Simulation summary

When an O atom (bonded to 2 In and 1 Zn; 2.92 Å from the defect) at an O vacancy (charge 0; the missing O was bonded to 2 In, 1 Ga and 1 Zn; nearest metals Zn at 1.8 Å, Ga at 1.9 Å, In at 2.6 Å, In at 2.6 Å and Ga at 3.3 Å) in amorphous InGaZnO4 of low density (4.75 g/cm³) is calculated with r²SCAN (remark: such values missed their lab check; a learned potential made the glass; the sign means little, as η is near 1), the ¹⁷O quadrupolar coupling constant C_Q is 5.15 MHz and the electric field gradient asymmetry parameter is 0.90.